a-GeSe, reaction Ge-Ge + H2 → Ge-H + H-Ge of one molecule with one Ge-Ge bond, post-reaction, one 2.72 Å Ge–Ge bond taken as typical, attacked Ge bonded to 2 Se and 1 Ge, leaving Ge to 2 Se and 2 Ge angled at 114°, 115°, 127° from the bond
functional: r2SCAN+rVV10
remark: a learned potential made the glass
net Bader charge of the germanium atom under attack: 0.74 e
q_Bader(leaving Ge): 0.79 e
partial charge (Bader) on the attacking H of the molecule: -0.37 e
QTAIM charge of the transferred H atom: -0.31 e

a-GeSe2, reaction Ge-Se + H2S → Ge-SH + H-Se of one molecule with one Ge-Se bond, once the molecule has reacted with one 2.44 Å bond between the attacked Ge (bonded to 2 Se) and the leaving Se (bonded to 2 Ge, bond angle 94°), selected for its low transition state
functional: r2SCAN+rVV10
remark: a learned potential made the glass; the attacked bond doesn't fully break
net Bader charge of the germanium atom under attack: 0.80 e
q_Bader(leaving Se): -0.16 e
Bader charge on the S atom of the molecule: -0.36 e
QTAIM charge of the transferred H atom: 0.00 e